First-principles data

Ac$_2$Ba$_2$S$_5$ in Cmce by r2SCAN+rVV10 → band center ε_3p − E$_{VBM}$ of occupied S states -1.44 eV
MnTa$_4$W$_3$ in P4/mmm by DFT (r2SCAN) → elastic constant C$_{11}$ 397 GPa, elastic constant C$_{12}$ 197 GPa, elastic constant C$_{13}$ 173 GPa, elastic constant C$_{33}$ 414 GPa, elastic constant C$_{44}$ 82.4 GPa, elastic constant C$_{66}$ 75.5 GPa